First-principles data

hybrid DFT (HSE06) gives Sb on Al's site in rhombohedral LaAlO3 (space group R-3c) (in its lowest form at each charge) (remark: rough, as the host's stress is far from linear; not checked against measurements) a lowest principal value of the elastic dipole tensor for q = +2, E_F = E_VBM (positive = expansive) of 13.9 eV, an intermediate principal value of the force dipole tensor (elastic dipole, positive for dilation of the crystal) in the +2 charge state, E_F at the valence band top of 15.1 eV and a largest principal elastic dipole component, q = +2, Fermi level referenced to and set at the VBM (positive sign for lattice dilation) of 15.1 eV.